DFT results

According to LDA on r2SCAN+rVV10 geometries, a shorted capacitor of polar (Pca21) Hf0.5Zr0.5O2 (001) between Hf(0001) electrodes (8 cation planes thick, ordered alloy, hcp Hf strained to fit the film, abrupt single-domain model, polarization counted from cubic fluorite) (remark: the same calculation in r2SCAN+rVV10 missed its lab check; the electrode is strained by up to 5.1%; includes any change in the interface's bonding) has a change in electron barrier height on polarisation reversal (pointing away from the electrode minus towards it) of -0.54 eV.
At the TASK on r2SCAN+rVV10 geometries level, a ferroelectric Pca2_1 Hf0.5Zr0.5O2(111) film sandwiched between Ru(0001) electrodes under short-circuit conditions (6 cation planes thick, ordered alloy, hcp Ru strained to fit the film, abrupt single-domain model, polarization counted from cubic fluorite, with Pt in place of the metal of the electrode's first plane at its top interface, at the bottom electrode) (remark: the same calculation in r2SCAN+rVV10 missed its lab check; includes any change in the interface's bonding) shows a change in electron barrier height on polarisation reversal (pointing away from the electrode minus towards it) of -0.25 eV.
At the RPBE on r2SCAN+rVV10 geometries level, a ferroelectric Pca2_1 Hf0.5Zr0.5O2(001) film sandwiched between Ti-terminated TiN(111) electrodes under short-circuit conditions (8 cation planes thick, ordered alloy, rock-salt TiN strained to fit the film, abrupt single-domain model, polarization counted from cubic fluorite, with W in place of the metal of the electrode's first plane at its top interface, at the top electrode) (remark: the same calculation in r2SCAN+rVV10 missed its lab check; includes any change in the interface's bonding) shows a change in electron barrier height on polarisation reversal (pointing away from the electrode minus towards it) of -0.27 eV.
According to LDA on r2SCAN+rVV10 geometries, ferroelectric orthorhombic (Pca2_1) Hf0.5Zr0.5O2(001) sandwiched between RuAl(110) electrodes under short-circuit conditions (8 cation planes thick, ordered alloy, CsCl-type RuAl strained to fit the film, abrupt single-domain model, polarization counted from cubic fluorite, with 1 O added for each outermost cation at its top interface, at the top electrode) (remark: the same calculation in r2SCAN+rVV10 missed its lab check; an electrode reconstructed; includes any change in the interface's bonding) has a change in electron barrier height on polarisation reversal (pointing away from the electrode minus towards it) of 0.10 eV.
At the PBEsol with a finer k-mesh on r2SCAN+rVV10 geometries level, a ferroelectric Pca2_1 Hf0.5Zr0.5O2(001) film sandwiched between Hf-terminated HfN(111) electrodes under short-circuit conditions (8 cation planes thick, ordered alloy, rock-salt HfN strained to fit the film, abrupt single-domain model, polarization counted from cubic fluorite) (remark: the same calculation in r2SCAN+rVV10 missed its lab check; the electrode is strained by up to 5.3%; includes any change in the interface's bonding) shows a change in electron barrier height on polarisation reversal (pointing away from the electrode minus towards it) of 0.47 eV.
At the r2SCAN+rVV10 level, (0001)-oriented wurtzite Ga0.67Sc0.33N between short-circuited silicon-terminated NiSi2(111) electrodes (8 cation planes thick, ordered alloy with zigzag chains of the rarer cation, fluorite-type NiSi2 strained to fit the film, abrupt single-domain model) (remark: this method missed its lab check; includes any change in the interface's bonding) shows a change in electron barrier height on polarisation reversal (pointing away from the electrode minus towards it) of 0.04 eV and an effective charge-screening length l_eff of 0.002 Å.
According to PBEsol on r2SCAN+rVV10 geometries, a ferroelectric Pca2_1 Hf0.5Zr0.5O2(001) film sandwiched between W(110) electrodes under short-circuit conditions (8 cation planes thick, ordered alloy, bcc W strained to fit the film, abrupt single-domain model, polarization counted from cubic fluorite, with 1/2 H added for each outermost cation at its top interface, at the bottom electrode) (remark: the same calculation in r2SCAN+rVV10 missed its lab check; includes any change in the interface's bonding) has a change in electron barrier height on polarisation reversal (pointing away from the electrode minus towards it) of -0.44 eV.
According to LDA on r2SCAN+rVV10 geometries, a shorted capacitor of wurtzite Al0.67Sc0.33N (0001) between Mo(110) electrodes (8 cation planes thick, ordered alloy with zigzag chains of the rarer cation, bcc Mo strained to fit the film, abrupt single-domain model, with Hf in place of all the outermost cations at its top interface, at the top electrode) (remark: the same calculation in r2SCAN+rVV10 missed its lab check; includes any change in the interface's bonding) has a change in electron barrier height on polarisation reversal (pointing away from the electrode minus towards it) of -0.01 eV.
At the PBEsol on r2SCAN+rVV10 geometries level, a shorted capacitor of polar (Pca21) ZrO2 (001) between Mo(110) electrodes (8 cation planes thick, bcc Mo strained to fit the film, abrupt single-domain model, polarization counted from cubic fluorite, with 1 O added for each outermost cation at its top interface, at the top electrode) (remark: the same calculation in r2SCAN+rVV10 missed its lab check; includes any change in the interface's bonding) shows a change in electron barrier height on polarisation reversal (pointing away from the electrode minus towards it) of 0.19 eV.
According to r2SCAN+rVV10, a ferroelectric Pca2_1 ZrO2(001) film sandwiched between Hf-terminated HfN(111) electrodes under short-circuit conditions (8 cation planes thick, rock-salt HfN strained to fit the film, abrupt single-domain model, polarization counted from cubic fluorite) (remark: this method missed its lab check; a band edge is near the Fermi level in r2SCAN+rVV10, so carriers may spill into the film; electrons in the film probably pin an interface's barrier; includes any change in the interface's bonding) has a change in electron barrier height on polarisation reversal (pointing away from the electrode minus towards it) of 0.76 eV.
According to r2SCAN+rVV10, the short-circuited Pt/o-Hf0.5Zr0.5O2/Pt heterostructure (polar Pca2_1 phase, all layers (111)-oriented) (6 cation planes thick, ordered alloy, fcc Pt strained to fit the film, abrupt single-domain model, polarization counted from cubic fluorite, with 1/2 O added for each outermost cation at its top interface, at the bottom electrode) (remark: this method missed its lab check; an electrode reconstructed; includes any change in the interface's bonding) has a change in electron barrier height on polarisation reversal (pointing away from the electrode minus towards it) of 0.23 eV and an effective charge-screening length l_eff of 0.030 Å.
At the PBEsol with a finer k-mesh on r2SCAN+rVV10 geometries level, a ferroelectric Pca2_1 HfO2(001) film sandwiched between Cr(110) electrodes under short-circuit conditions (8 cation planes thick, bcc Cr strained to fit the film, abrupt single-domain model, polarization counted from cubic fluorite) (remark: the same calculation in r2SCAN+rVV10 missed its lab check; the electrode is strained by up to 5.4%; sensitive to spin; includes any change in the interface's bonding) shows a change in electron barrier height on polarisation reversal (pointing away from the electrode minus towards it) of -0.16 eV.
At the PBEsol with a finer k-mesh on r2SCAN+rVV10 geometries level, a shorted capacitor of polar (Pca21) Hf0.5Zr0.5O2 (111) between Rh(111) electrodes (6 cation planes thick, ordered alloy, fcc Rh strained to fit the film, abrupt single-domain model, polarization counted from cubic fluorite, with 1/2 O removed for each outermost cation at its top interface, at the bottom electrode) (remark: the same calculation in r2SCAN+rVV10 missed its lab check; includes any change in the interface's bonding) shows a change in electron barrier height on polarisation reversal (pointing away from the electrode minus towards it) of -0.10 eV.
At the r2SCAN+rVV10 level, a tetragonal P4mm PbZr0.5Ti0.5O3(001) ferroelectric capacitor with Cr(001) electrodes under short-circuit boundary conditions (16 cation planes thick, ending in (Zr,Ti)O2 below and PbO above, ordered alloy, bcc Cr strained to fit the film, abrupt single-domain model, at the top electrode) (remark: this method missed its lab check; sensitive to spin; carriers spilled into the film in r2SCAN+rVV10, so barriers and fields reflect a pinned band edge, not the interface; electrons in the film probably pin an interface's barrier; includes any change in the interface's bonding) shows a change in electron barrier height on polarisation reversal (pointing away from the electrode minus towards it) of -0.21 eV.
According to PBEsol on r2SCAN+rVV10 geometries, a shorted capacitor of wurtzite Al0.67Sc0.33N (0001) on Mo(110) and under W(110) (8 cation planes thick, ordered alloy with zigzag chains of the rarer cation, bcc Mo and bcc W strained to fit the film, abrupt single-domain model, at the top electrode) (remark: the same calculation in r2SCAN+rVV10 missed its lab check; includes any change in the interface's bonding) has a change in electron barrier height on polarisation reversal (pointing away from the electrode minus towards it) of -0.50 eV.
At the r2SCAN+rVV10 level, a ferroelectric Pca2_1 HfO2(001) film sandwiched between Ti-terminated TiN(111) electrodes under short-circuit conditions (8 cation planes thick, rock-salt TiN strained to fit the film, abrupt single-domain model, polarization counted from cubic fluorite, with 1 O removed for each outermost cation at its top interface, at the top electrode) (remark: this method missed its lab check; electrons in the film probably pin an interface's barrier; includes any change in the interface's bonding) shows a change in electron barrier height on polarisation reversal (pointing away from the electrode minus towards it) of 1.06 eV.
At the r2SCAN+rVV10 level, a shorted capacitor of tetragonal (P4mm) PbZr0.5Ti0.5O3 (001) between Au(001) electrodes (16 cation planes thick, ending in (Zr,Ti)O2 below and PbO above, ordered alloy, fcc Au strained to fit the film, abrupt single-domain model, at the top electrode) (remark: this method missed its lab check; sensitive to the k-mesh; includes any change in the interface's bonding) shows a change in electron barrier height on polarisation reversal (pointing away from the electrode minus towards it) of 1.46 eV and an effective charge-screening length l_eff of 0.092 Å.
At the PBEsol with a finer k-mesh on r2SCAN+rVV10 geometries level, (0001)-oriented wurtzite Al0.86B0.14N between short-circuited titanium-terminated TiN(111) electrodes (8 cation planes thick, ordered alloy with zigzag chains of the rarer cation, rock-salt TiN strained to fit the film, single domain) (remark: the same calculation in r2SCAN+rVV10 missed its lab check; an interface reacted; includes any change in the interface's bonding) shows a change in electron barrier height on polarisation reversal (pointing away from the electrode minus towards it) of -0.40 eV.
At the r2SCAN+rVV10 level, a short-circuited Cr(001)/wurtzite AlN(0001)/Cr(001) capacitor (8 cation planes thick, bcc Cr strained to fit the film, abrupt single-domain model) (remark: this method missed its lab check; sensitive to spin; includes any change in the interface's bonding) shows a change in electron barrier height on polarisation reversal (pointing away from the electrode minus towards it) of -0.01 eV and an effective charge-screening length l_eff of 0.000 Å.
At the r2SCAN+rVV10 level, the short-circuited Ir/o-Hf0.5Zr0.5O2/Ir heterostructure (polar Pca2_1 phase, all layers (111)-oriented) (6 cation planes thick, ordered alloy, fcc Ir strained to fit the film, abrupt single-domain model, polarization counted from cubic fluorite, with 1/2 F added for each outermost cation at its top interface, at the top electrode) (remark: this method missed its lab check; includes any change in the interface's bonding) shows a change in electron barrier height on polarisation reversal (pointing away from the electrode minus towards it) of -0.13 eV and an effective charge-screening length l_eff of -0.016 Å.
According to PBEsol with a finer k-mesh on r2SCAN+rVV10 geometries, a ferroelectric Pca2_1 ZrO2(001) film sandwiched between Ta-terminated TaC(111) electrodes under short-circuit conditions (8 cation planes thick, rock-salt TaC strained to fit the film, abrupt single-domain model, polarization counted from cubic fluorite) (remark: the same calculation in r2SCAN+rVV10 missed its lab check; includes any change in the interface's bonding) has a change in electron barrier height on polarisation reversal (pointing away from the electrode minus towards it) of -0.72 eV.
According to spin-polarized r2SCAN+rVV10 on geometries relaxed without spin, a ferroelectric Pca2_1 Hf0.5Zr0.5O2(001) film sandwiched between O-terminated IrO2(100) electrodes under short-circuit conditions (8 cation planes thick, ordered alloy, rutile IrO2 strained to fit the film, abrupt single-domain model, polarization counted from cubic fluorite, with 1 O added for each outermost cation at its top interface, at the bottom electrode) (remark: the same calculation in r2SCAN+rVV10 missed its lab check; carriers spilled into the film in r2SCAN+rVV10, so barriers and fields reflect a pinned band edge, not the interface; includes any change in the interface's bonding) has a change in electron barrier height on polarisation reversal (pointing away from the electrode minus towards it) of 1.89 eV.
At the PBEsol with a finer k-mesh on r2SCAN+rVV10 geometries level, a shorted capacitor of wurtzite Al0.67Sc0.33N (0001) on Pt(111) and under Au(111) (8 cation planes thick, ordered alloy with zigzag chains of the rarer cation, fcc Pt and fcc Au strained to fit the film, abrupt single-domain model, at the top electrode) (remark: the same calculation in r2SCAN+rVV10 missed its lab check; includes any change in the interface's bonding) shows a change in electron barrier height on polarisation reversal (pointing away from the electrode minus towards it) of 0.77 eV.
At the LDA on r2SCAN+rVV10 geometries level, a short-circuited Pt(111)/wurtzite AlN(0001)/Pt(111) capacitor (8 cation planes thick, fcc Pt strained to fit the film, abrupt single-domain model, with 1/3 N removed for each outermost cation at its top interface, at the bottom electrode) (remark: the same calculation in r2SCAN+rVV10 missed its lab check; an electrode reconstructed; includes any change in the interface's bonding) shows a change in electron barrier height on polarisation reversal (pointing away from the electrode minus towards it) of 0.04 eV.